Q: What does LAK give for Pb substituting for Al (site 3 of 3) in InAl3O6 [R3] (1 in 12)?
A: The net spin magnetization integrated over the cell is 1 Bohr magnetons and the maximum local spin moment is 0.217 Bohr magnetons.

Task: estimate the DFT (PBEsol) result for a neutral Cd vacancy (V_Cd) in defect chalcopyrite CdGa2Se4 (35 atoms per supercell) (remark: doubtful: the moment doesn't fit the electron count, so bands are partly filled on this k-mesh).
Answer: net spin magnetization integrated over the cell 1.188 Bohr magnetons and maximum local spin moment 0.100 Bohr magnetons

Task: estimate the AM05 result for a neutral N vacancy (next to 4 Si) in GeSi5N8 [R-3m] (28-atom cell) (remark: doubtful).
Answer: net spin magnetization integrated over the cell 0.264 Bohr magnetons and maximum local spin moment 0.092 Bohr magnetons

Q: What does HSE03 give for Eu substituting for In in InAl3Ga2N6 [Cm] (1 in 4)?
A: The net spin magnetization integrated over the cell is 6 Bohr magnetons and the maximum local spin moment is 5.840 Bohr magnetons.